## AuAlOSe (P4/nmm)
r2SCAN+rVV10 results
mass density: 8.476 g/cm3
⟨dNN⟩: 2.345 Å
lattice parameter along the a axis: 3.638 Å
unit cell dimension c: 9.444 Å
average nearest-neighbor distance at the 8-coordinate Au site: 2.712 Å

## Ta5W2 (C2/m)
r²SCAN results
mass density: 17.39 g/cm3
⟨dNN⟩: 2.762 Å
lattice parameter along the a axis: 10.33 Å
unit-cell edge length b: 3.256 Å
unit cell dimension c: 7.313 Å
angle between the a and c axes of the conventional cell: 98.80 degrees

## CuTiS3 (P21/m)
r2SCAN+rVV10 results
mass density: 3.685 g/cm3
⟨dNN⟩: 2.306 Å
lattice parameter along the a axis: 6.039 Å
unit-cell edge length b: 3.587 Å
unit cell dimension c: 8.636 Å
angle between the a and c axes of the conventional cell: 90.61 degrees

## Ba4SiGe3 (Cm)
r²SCAN results
mass density: 5.045 g/cm3
⟨dNN⟩: 3.010 Å
lattice parameter along the a axis: 10.16 Å
unit-cell edge length b: 8.549 Å
unit cell dimension c: 6.542 Å
angle between the a and c axes of the conventional cell: 112.8 degrees

## NaCuZrO3 (Cmcm)
r²SCAN results
mass density: 4.465 g/cm3
⟨dNN⟩: 2.000 Å
lattice parameter along the a axis: 3.328 Å
unit-cell edge length b: 12.47 Å
unit cell dimension c: 8.095 Å
first-shell ⟨d⟩ at the O site: 1.958 Å

## Li2Se2BiPS2 (Pm)
GGA-PBEsol results
mass density: 4.579 g/cm3
⟨dNN⟩: 2.438 Å
lattice parameter along the a axis: 3.986 Å
unit-cell edge length b: 3.812 Å
unit cell dimension c: 34.11 Å
angle between the a and c axes of the conventional cell: 92.69 degrees

## AgSn2Sb3 (Cm)
GGA-PBEsol results
mass density: 5.885 g/cm3
⟨dNN⟩: 2.739 Å
lattice parameter along the a axis: 7.932 Å
unit-cell edge length b: 13.74 Å
unit cell dimension c: 7.823 Å
angle between the a and c axes of the conventional cell: 109.8 degrees

## MnFe5Ni2 (P42/mmc)
r²SCAN results
mass density: 7.906 g/cm3
⟨dNN⟩: 2.471 Å
lattice parameter along the a axis: 5.806 Å
unit cell dimension c: 5.627 Å

## RuMo2Si2 (C2/m)
r²SCAN results
mass density: 8.176 g/cm3
⟨dNN⟩: 2.418 Å
lattice parameter along the a axis: 9.422 Å
unit-cell edge length b: 3.943 Å
unit cell dimension c: 8.628 Å
angle between the a and c axes of the conventional cell: 117.8 degrees

## Ir3Ni2GeSi4 (Amm2)
r²SCAN results
mass density: 10.38 g/cm3
⟨dNN⟩: 2.408 Å
lattice parameter along the a axis: 2.783 Å
unit-cell edge length b: 3.646 Å
unit cell dimension c: 27.70 Å
average nearest-neighbor distance at the 14-coordinate Ir site: 2.959 Å

## LaV2O6 (C2/m)
r²SCAN results
mass density: 4.108 g/cm3
⟨dNN⟩: 1.817 Å
lattice parameter along the a axis: 10.69 Å
unit-cell edge length b: 3.814 Å
unit cell dimension c: 6.929 Å
angle between the a and c axes of the conventional cell: 105.4 degrees

## CrHfCN (P21/c)
r²SCAN results
mass density: 9.826 g/cm3
⟨dNN⟩: 2.147 Å
lattice parameter along the a axis: 5.410 Å
unit-cell edge length b: 6.278 Å
unit cell dimension c: 5.396 Å
angle between the a and c axes of the conventional cell: 108.9 degrees

## MgSnS3 (C2/c)
r²SCAN results
mass density: 3.465 g/cm3
⟨dNN⟩: 2.415 Å
lattice parameter along the a axis: 12.38 Å
unit-cell edge length b: 11.41 Å
unit cell dimension c: 6.624 Å
angle between the a and c axes of the conventional cell: 101.5 degrees

## Hf2SnV2S10 (P-3m1)
r2SCAN+rVV10 results
mass density: 4.824 g/cm3
⟨dNN⟩: 2.482 Å
lattice parameter along the a axis: 3.521 Å
unit cell dimension c: 28.79 Å
average nearest-neighbor distance at the 3-coordinate S site: 2.482 Å

## Na2CoSnSe4 (I-4)
GGA-PBEsol results
mass density: 4.165 g/cm3
⟨dNN⟩: 2.509 Å
lattice parameter along the a axis: 6.774 Å
unit cell dimension c: 9.375 Å
average nearest-neighbor distance at the 4-coordinate Co site: 2.332 Å

## FeHf2Ga2 (P4/mbm)
r²SCAN results
mass density: 10.81 g/cm3
⟨dNN⟩: 2.572 Å
lattice parameter along the a axis: 6.546 Å
unit cell dimension c: 3.961 Å
average nearest-neighbor distance at the 6-coordinate Hf site: 2.778 Å